Simulation summary

Formula; System; Theory; Remark; Result
bare CoSi2(111), ending in a Si-Co-Si trilayer; "Cl atom (in CH3AlCl; bonded to Al, and to Si of the surface) of reacted AlMe2Cl (split into CH3AlCl (on Co and Si) and CH3 (on Si)), coverage 0.91 per nm²"; r2SCAN on r2SCAN+rVV10 geometries; other products may be lower; "ground-state Bader charge of Cl -0.78 e; final-state partial charge on Cl from Bader analysis, including the charge of the core hole -0.11 e; number of electrons gained by the adsorbate on core-hole formation from Bader analysis, which overestimates the charge transfer 0.49"
CH₃-functionalized a-SiO₂ with 4.1 Si-CH₃ sites per nm²; "Cl atom (bonded to Hf; Cl-Hf 2.32 Å; one of 2 alike) of intact adsorbed HfCl4, at a coverage of 0.69/nm²"; r2SCAN on r2SCAN+rVV10 geometries; "one small patch, and a learned potential made the glass; at best metastable, as a reacted form is lower"; "ground-state Bader charge of Cl -0.60 e; final-state partial charge on Cl from Bader analysis, including the charge of the core hole 0.11 e; number of electrons gained by the adsorbate on core-hole formation from Bader analysis, which overestimates the charge transfer 0.09; max–min spread in initial-state Cl 2p3/2 chemical shifts among like atoms 0.13 eV"
pristine iridium (111) substrate; Cl atom (bonded to 3 Ir of the surface) of reacted HCl (split into Cl (on Ir) and H (on Ir)), at a coverage of 0.98/nm²; r2SCAN on r2SCAN+rVV10 geometries; other products may be lower; "ground-state Bader charge of Cl -0.35 e; final-state partial charge on Cl from Bader analysis, including the charge of the core hole 0.01 e; number of electrons gained by the adsorbate on core-hole formation from Bader analysis, which overestimates the charge transfer 0.64"
hydroxylated α-Al2O3(0001), with 15.3 bridging OH per nm²; "Cl atom (bonded to Si; accepting 2 H bonds from O; one of 2 alike) of intact adsorbed SiH2Cl2, coverage 0.73 per nm²"; r2SCAN on r2SCAN+rVV10 geometries; a bond of the surface opens; "ground-state Bader charge of Cl -0.76 e; final-state partial charge on Cl from Bader analysis, including the charge of the core hole 0.01 e; number of electrons gained by the adsorbate on core-hole formation from Bader analysis, which overestimates the charge transfer 0.13"
AlN(10-10), with one NH2 on each top Al and one H on each top N; "Cl atom (no bond to the surface; accepting 5 H bonds from N) of reacted HCl (split into Cl (with no bond to the surface) and H (on N)), coverage 1.08 per nm²"; r2SCAN on r2SCAN+rVV10 geometries; other products may be lower; "ground-state Bader charge of Cl -0.78 e; final-state partial charge on Cl from Bader analysis, including the charge of the core hole 0.02 e; number of electrons gained by the adsorbate on core-hole formation from Bader analysis, which overestimates the charge transfer 0.20"
pristine copper (111) substrate; "Cl atom (in Cl3Si; bonded to Si, and to Cu of the surface) of reacted SiCl4 (split into Cl3Si (on Cu) and Cl (on Cu)), at a coverage of 1.14/nm²"; r2SCAN on r2SCAN+rVV10 geometries; other products may be lower; "ground-state Bader charge of Cl -0.72 e; final-state partial charge on Cl from Bader analysis, including the charge of the core hole -0.07 e; number of electrons gained by the adsorbate on core-hole formation from Bader analysis, which overestimates the charge transfer 0.61"
pristine RuAl(110); Cl atom (bonded to 2 Ru and Al of the surface) of reacted SiMe3Cl (split into C2H6Si (on Ru), CH3 (on Ru) and Cl (on Al and Ru)), at a coverage of 1.00/nm²; r2SCAN on r2SCAN+rVV10 geometries; other products may be lower; "ground-state Bader charge of Cl -0.63 e; final-state partial charge on Cl from Bader analysis, including the charge of the core hole -0.11 e; number of electrons gained by the adsorbate on core-hole formation from Bader analysis, which overestimates the charge transfer 0.56"
bare C54-TiSi2(001); Cl atom (bonded to Hf) of intact adsorbed HfCl4, coverage 0.64 per nm²; r2SCAN on r2SCAN+rVV10 geometries; "the thin slab distorts; the surface is metastable, as it has a lower form; partly dissociated, with a bond stretched by over 18%"; "ground-state Bader charge of Cl -0.66 e; final-state partial charge on Cl from Bader analysis, including the charge of the core hole 0.02 e; number of electrons gained by the adsorbate on core-hole formation from Bader analysis, which overestimates the charge transfer 0.60"
bare a-InGaZnO₄ surface; Cl atom (bonded to Hf, and to Ga of the surface) of intact adsorbed HfCl4, at a coverage of 0.86/nm²; r2SCAN on r2SCAN+rVV10 geometries; one small patch, and a learned potential made the glass; "ground-state Bader charge of Cl -0.62 e; final-state partial charge on Cl from Bader analysis, including the charge of the core hole 0.06 e; number of electrons gained by the adsorbate on core-hole formation from Bader analysis, which overestimates the charge transfer 0.20"
Ru(0001)-(2×2) with 0.25 ML of O in hcp sites; Cl atom (bonded to Si) of intact adsorbed SiH2Cl2, at a coverage of 0.99/nm²; r2SCAN on r2SCAN+rVV10 geometries; at best metastable, as a reacted form is lower; ground-state Bader charge of Cl -0.75 e
pristine molybdenum (110) substrate; "Cl atom (in ClTi; bonded to Ti, and to Mo of the surface) of the adsorbed product of the step TiCl2* → TiCl* + Cl* (earlier: TiCl4 dissociates at its bond to Cl, then the fragment gives Cl to the face), at a coverage of 0.89/nm²"; r2SCAN on r2SCAN+rVV10 geometries; the product may have lower forms; "ground-state Bader charge of Cl -0.67 e; final-state partial charge on Cl from Bader analysis, including the charge of the core hole -0.09 e; number of electrons gained by the adsorbate on core-hole formation from Bader analysis, which overestimates the charge transfer 0.68"
(0001) face of beta-Si₃N₄ bearing 6.0 NH₂ and 6.0 NH species per square nanometre; "Cl atom (in Cl2H2NSi; bonded to Si; one of 2 alike) of the adsorbed product of the step N-SiCl3* + NH3 → N-SiCl2(NH2)* + HCl (earlier: SiCl4 binds at N-H and loses Cl as HCl), at a coverage of 0.67/nm²"; r2SCAN on r2SCAN+rVV10 geometries; the product may have lower forms; "ground-state Bader charge of Cl -0.78 e; final-state partial charge on Cl from Bader analysis, including the charge of the core hole 0.01 e; number of electrons gained by the adsorbate on core-hole formation from Bader analysis, which overestimates the charge transfer 0.12; max–min spread in initial-state Cl 2p3/2 chemical shifts among like atoms 0.08 eV"
bare Pnma-NiSi(010) (shortest cell edge along b); "Cl atom (bonded to Ta; Cl-Ta 2.27 Å) of intact adsorbed TaCl5, at a coverage of 0.89/nm²"; r2SCAN on r2SCAN+rVV10 geometries; "the thin slab distorts; the surface is metastable, as it has a lower form; at best metastable, as a reacted form is lower"; "ground-state Bader charge of Cl -0.50 e; final-state partial charge on Cl from Bader analysis, including the charge of the core hole 0.02 e; number of electrons gained by the adsorbate on core-hole formation from Bader analysis, which overestimates the charge transfer 0.77"
pristine tungsten (110) substrate; "Cl atom (in Cl3W; bonded to W, and to 2 W of the surface) of reacted WCl5 (split into Cl3W (on W) and 2 × Cl (on W)), at a coverage of 0.88/nm²"; r2SCAN on r2SCAN+rVV10 geometries; other products may be lower; "ground-state Bader charge of Cl -0.61 e; final-state partial charge on Cl from Bader analysis, including the charge of the core hole -0.11 e; number of electrons gained by the adsorbate on core-hole formation from Bader analysis, which overestimates the charge transfer 0.66"
bare Si(100), with buckled dimers (p(2×2)); "Cl atom (in Cl3Si; bonded to Si; one of 3 alike) of reacted SiCl4 (split into Cl3Si (on Si) and Cl (on Si)), coverage 0.85 per nm²"; r2SCAN on r2SCAN+rVV10 geometries; other products may be lower; "ground-state Bader charge of Cl -0.73 e; final-state partial charge on Cl from Bader analysis, including the charge of the core hole 0.01 e; number of electrons gained by the adsorbate on core-hole formation from Bader analysis, which overestimates the charge transfer 0.32; max–min spread in initial-state Cl 2p3/2 chemical shifts among like atoms 0.09 eV"
monoclinic ZrO₂(1̄11) hydroxylated to 4.5 bridged OH groups/nm²; "Cl atom (in Cl3Si; bonded to Si) of the adsorbed product of the step O-H* + SiCl4 → O-SiCl3* + HCl, at a coverage of 0.75/nm²"; r2SCAN on r2SCAN+rVV10 geometries; the product may have lower forms; "ground-state Bader charge of Cl -0.74 e; final-state partial charge on Cl from Bader analysis, including the charge of the core hole 0.04 e; number of electrons gained by the adsorbate on core-hole formation from Bader analysis, which overestimates the charge transfer 0.14"
bare monoclinic HfO2(001); "Cl atom (bonded to Hf of the surface; accepting an H bond from O) of reacted HCl (split into Cl (on Hf) and H (on O)), coverage 0.95 per nm²"; r2SCAN on r2SCAN+rVV10 geometries; "the surface is metastable, as it has a lower form; other products may be lower"; "ground-state Bader charge of Cl -0.69 e; final-state partial charge on Cl from Bader analysis, including the charge of the core hole 0.06 e; number of electrons gained by the adsorbate on core-hole formation from Bader analysis, which overestimates the charge transfer 0.25"
pristine TiN(100); "Cl atom (in Cl3Si; bonded to Si, and to Ti of the surface; one of 2 alike) of reacted SiCl4 (split into Cl3Si (on Ti) and Cl (on Ti)), at a coverage of 0.86/nm²"; r2SCAN on r2SCAN+rVV10 geometries; other products may be lower; "ground-state Bader charge of Cl -0.75 e; final-state partial charge on Cl from Bader analysis, including the charge of the core hole -0.07 e; number of electrons gained by the adsorbate on core-hole formation from Bader analysis, which overestimates the charge transfer 0.46"
gaseous trichloro(propyl)silane (Si(nPr)Cl3); "Cl atom (bonded to Si; one of 3 alike), free molecule"; r2SCAN on r2SCAN+rVV10 geometries; -; "ground-state Bader charge of Cl -0.75 e; final-state partial charge on Cl from Bader analysis, including the charge of the core hole 0.04 e"
Si0.5Ge0.5(100)-(2×1), with one H on each dimer atom; Cl atom (bonded to Si of the surface) of reacted GeCl4 (split into Cl3Ge (on Ge) and Cl (on Si)), coverage 0.82 per nm²; r2SCAN on r2SCAN+rVV10 geometries; "one random arrangement of the alloy; other products may be lower"; "ground-state Bader charge of Cl -0.76 e; final-state partial charge on Cl from Bader analysis, including the charge of the core hole -0.04 e; number of electrons gained by the adsorbate on core-hole formation from Bader analysis, which overestimates the charge transfer 0.22"
pristine NiAl(110); Cl atom (bonded to Ni and 2 Al of the surface) of reacted PCl3 (split into P (on Al and Ni) and 3 × Cl (on Al and Ni)), at a coverage of 1.08/nm²; r2SCAN on r2SCAN+rVV10 geometries; other products may be lower; "ground-state Bader charge of Cl -0.77 e; final-state partial charge on Cl from Bader analysis, including the charge of the core hole -0.14 e; number of electrons gained by the adsorbate on core-hole formation from Bader analysis, which overestimates the charge transfer 0.44"
clean rutile TiO₂(110) surface; Cl atom (bonded to Ti of the surface) of the adsorbed product of the step MoO2Cl2 → MoO2Cl* + Cl*, at a coverage of 0.87/nm²; r2SCAN on r2SCAN+rVV10 geometries; the product may have lower forms; "ground-state Bader charge of Cl -0.50 e; final-state partial charge on Cl from Bader analysis, including the charge of the core hole 0.11 e; number of electrons gained by the adsorbate on core-hole formation from Bader analysis, which overestimates the charge transfer 0.32"